Calculated properties

* bilayer of α-In2Se3 (fourfold side up) on α-In2Se3 (fourfold side down) in AbBcA AcBbA stacking, biaxial strain ε = -2%, site order: bottom to top, uppercase = anion: optB86b-vdW (remark: not checked against measurements; a layer's own planes slip at some shifts, so it may keep its form only by symmetry; sensitive to the choice of valence shells) ΔE vs. AbBcA BaCcB stacking 100.16 meV per unit cell, vertical separation between the closest atomic planes of neighboring layers 3.773 angstrom
* bilayer of α-In2Se3-type Ga2Se3 (fourfold side up) on α-In2Se3-type Ga2Se3 (fourfold side down) midway between AbBcA BaCcB and AbBcA CbAaC stacking, stacking written from the bottom layer up, anion sites capitalized: rev-vdW-DF2 (remark: not checked against measurements; sensitive to the choice of valence shells) ΔE vs. AbBcA BaCcB stacking 18.18 meV per unit cell, vertical separation between the closest atomic planes of neighboring layers 3.225 angstrom